Calculated properties

thermal atomic layer deposition of rhodium on Rh(211) from alternating pulses of Rh(hfac)(CO)2 and H2O (doses: 10 Pa for 2 s then 100 Pa for 10 s, with 5 s purges, hfac: hexafluoroacetylacetonate) was studied in a mean-field microkinetic model on rev-vdW-DF2 (worse than guessing on published processes) (remark: this model missed its lab check; every site acts as a step edge in the model; the precursor already loosens a ligand as it lands; the model has no sink for the precursor's carbon, so any that stays limits growth; no growth of Rh, with solid C favoured; that may be false, as this functional puts deposition too far uphill), where its net Rh deposition per ALD cycle at 100 °C equals 0.00 atoms/nm².
Within r²SCAN ΔSCF on HSE06 geometries, a Ga atom (bonded to 1 H at 1.68 Å and 3 N at 1.91 to 1.93 Å; bonded to the added H; 0.9 Å into the GaN from the interface at the Ga face (0001) of GaN) at an N vacancy with added H (charge 0; 0.9 Å into the GaN from the interface at the Ga face (0001) of GaN) in a stack of epitaxial Al0.25Ga0.75N constrained to the in-plane lattice of its GaN(0001) substrate (remark: atoms' shifts narrowly missed their lab check; one small model of the interface; the alloy is an ordered stand-in) is found to have a Ga 2p chemical shift relative to the same atom in the absence of the defect of 0.32 eV.